Simulation summary

| formula | symmetry | method | result |
|---|---|---|---|
| orthorhombic AgAlTeSe | No. 24 | r2SCAN+rVV10 | centroid of the occupied Te 5p PDOS (E_VBM = 0) -2.37 eV; number of electrons in occupied 4p states per Se atom 4.7; centroid of the occupied Se 4p PDOS (E_VBM = 0) -2.97 eV |
| monoclinic InSI | No. 14 | r2SCAN+rVV10 | centroid of the occupied I 5p PDOS (E_VBM = 0) -1.25 eV |